Calculated properties

## YCu2Sn in I4/mmm, on the lattice of YRh2Sn
DFT-r2SCAN results
⟨dNN⟩: 2.868 angstrom
mean Cu-site bond distance (CN = 14): 3.056 angstrom

## Sr2MgZn in P4/mmm, [100], [001] shear strain component = +2.25%
DFT-r2SCAN results
⟨dNN⟩: 3.410 angstrom
minimum first-shell distance around Sr: 3.340 angstrom
longest center-to-vertex distance in the Sr coordination polyhedron: 3.937 angstrom

## Na2PtSe2 in Cmc21, ε = +2.4% along [010], all other strain components zero
DFT-HSE06 results
⟨dNN⟩: 2.689 angstrom
minimum first-shell distance around Pt: 2.472 angstrom
longest center-to-vertex distance in the Pt coordination polyhedron: 2.475 angstrom

## Pt4AuCuSn2 in Amm2, lattice fixed to that of Ni4AuCuSn2
DFT-r2SCAN results
⟨dNN⟩: 2.618 angstrom
mean Pt-site bond distance (CN = 12): 2.699 angstrom

## MgCo2Al3 in P4/mmm, lattice fixed to that of MgRu2Al3
DFT-r2SCAN results
⟨dNN⟩: 2.586 angstrom
mean Co-site bond distance (CN = 8): 2.548 angstrom

## RbNaNb2O6 in Pm, lattice fixed to that of KNaNb2O6
DFT-r2SCAN results
⟨dNN⟩: 2.043 angstrom
mean Rb-site bond distance (CN = 12): 2.865 angstrom

## LiYAuIn in F-43m, lattice fixed to that of LiYAuAl
DFT-r2SCAN results
⟨dNN⟩: 2.883 angstrom
mean In-site bond distance (CN = 8): 2.883 angstrom

## MgHg2Se3 in P63mc, lattice fixed to that of MgCd2Se3
DFT-r2SCAN results
⟨dNN⟩: 2.617 angstrom
mean Hg-site bond distance (CN = 4): 2.656 angstrom

## TiRuNiAl in P4mm, lattice fixed to that of TiRuRhAl
DFT-r2SCAN results
⟨dNN⟩: 2.598 angstrom
mean Ni-site bond distance (CN = 14): 2.795 angstrom

## MgSnZn2Te4 in I-4, lattice fixed to that of CdSnZn2Te4
DFT-r2SCAN results
⟨dNN⟩: 2.741 angstrom
mean Mg-site bond distance (CN = 4): 2.837 angstrom

## TaMoW2 in Fm-3m, lattice fixed to that of TaNbW2
DFT-r2SCAN results
⟨dNN⟩: 2.797 angstrom
mean Mo-site bond distance (CN = 8): 2.797 angstrom

## ScPtC2 in P4/nmm, lattice fixed to that of ScCoC2
DFT-r2SCAN results
⟨dNN⟩: 1.712 angstrom
mean Pt-site bond distance (CN = 4): 2.167 angstrom

## VAu5 in P2/m, +1.5% (001) biaxial strain, out-of-plane dimension fixed
DFT-r2SCAN results
⟨dNN⟩: 2.860 angstrom
minimum first-shell distance around V: 2.859 angstrom
longest center-to-vertex distance in the V coordination polyhedron: 2.948 angstrom

## MoAs2 in P63/mmc, lattice fixed to that of CrAs2
DFT-r2SCAN results
⟨dNN⟩: 2.336 angstrom
mean Mo-site bond distance (CN = 6): 2.449 angstrom

## IrAu3 in Pm-3m, lattice fixed to that of IrPd3
DFT-r2SCAN results
⟨dNN⟩: 2.746 angstrom
mean Au-site bond distance (CN = 12): 2.746 angstrom

## GaAl4As3Bi2 in R3m, on the lattice of GaAl4As3Sb2
DFT-r2SCAN results
⟨dNN⟩: 2.487 angstrom
mean Bi-site bond distance (CN = 4): 2.640 angstrom

## Mo4Ru3Al in P4/mmm, lattice fixed to that of Ta4Ru3Al
DFT-PBEsol results
⟨dNN⟩: 2.691 angstrom
mean Mo-site bond distance (CN = 12): 2.837 angstrom

## GdVO4 in P2/c, lattice fixed to that of GdTaO4
DFT-PBEsol results
⟨dNN⟩: 1.873 angstrom
mean V-site bond distance (CN = 6): 1.976 angstrom

## Al4BAs3Bi2 in R3m, on the lattice of Al4BAs3Sb2
DFT-r2SCAN results
⟨dNN⟩: 2.408 angstrom
mean Bi-site bond distance (CN = 4): 2.629 angstrom

## SrCaNBr in P-3m1, on the lattice of SrCaNI
DFT-r2SCAN results
⟨dNN⟩: 2.771 angstrom
mean Br-site bond distance (CN = 6): 3.334 angstrom

## NbTiGe in I4/mmm, lattice fixed to that of HfTiGe
DFT-r2SCAN results
⟨dNN⟩: 2.724 angstrom
mean Nb-site bond distance (CN = 5): 2.757 angstrom

## BSF in R3m, lattice fixed to that of BSeF
r²SCAN+D3(BJ) results
⟨dNN⟩: 1.578 angstrom
mean S-site bond distance (CN = 3): 2.050 angstrom

## CdZn3Ge2O8 in R-3m, on the lattice of CdZn3Sn2O8
DFT-r2SCAN results
⟨dNN⟩: 1.940 angstrom
mean Ge-site bond distance (CN = 4): 1.829 angstrom

## TiSe2Cl2 in P-1, lattice fixed to that of ZrSe2Cl2
r²SCAN+D3(BJ) results
⟨dNN⟩: 2.377 angstrom
mean Ti-site bond distance (CN = 8): 2.620 angstrom

## GaAlN2 in P-4m2, +1.6% (001) biaxial strain, out-of-plane dimension fixed
DFT-r2SCAN results
⟨dNN⟩: 1.933 angstrom
minimum first-shell distance around Ga: 1.964 angstrom
longest center-to-vertex distance in the Ga coordination polyhedron: 1.970 angstrom

## KGaO2 in P63/mmc, lattice fixed to that of KScO2
DFT-r2SCAN results
⟨dNN⟩: 2.273 angstrom
mean Ga-site bond distance (CN = 6): 2.112 angstrom

## MgMn2O3 in Immm, lattice fixed to that of MgCu2O3
DFT-r2SCAN results
⟨dNN⟩: 2.012 angstrom
mean Mn-site bond distance (CN = 4): 2.113 angstrom

## γ-Si3N4, ε = +2.4% along [001], all other strain components zero
DFT-r2SCAN results
⟨dNN⟩: 1.815 angstrom
minimum first-shell distance around Si: 1.789 angstrom
longest center-to-vertex distance in the Si coordination polyhedron: 1.915 angstrom

## Al3AsSb2 in I-4m2, ε = +3% along [001], all other strain components zero
DFT-r2SCAN results
⟨dNN⟩: 2.610 angstrom
minimum first-shell distance around Sb: 2.676 angstrom
longest center-to-vertex distance in the Sb coordination polyhedron: 2.676 angstrom

## LuVS4 in C2/c, lattice fixed to that of LuNbS4
DFT-r2SCAN results
⟨dNN⟩: 2.356 angstrom
mean V-site bond distance (CN = 6): 2.411 angstrom

## Sc3Se2S in Immm, ε = +2% along [001], all other strain components zero
DFT-r2SCAN results
⟨dNN⟩: 2.614 angstrom
minimum first-shell distance around Se: 2.689 angstrom
longest center-to-vertex distance in the Se coordination polyhedron: 2.887 angstrom

## S in P3221, ε = +1.5% along [0001], all other strain components zero
HSE06+D3 results
⟨dNN⟩: 2.048 angstrom
minimum first-shell distance around S: 2.046 angstrom
longest center-to-vertex distance in the S coordination polyhedron: 2.051 angstrom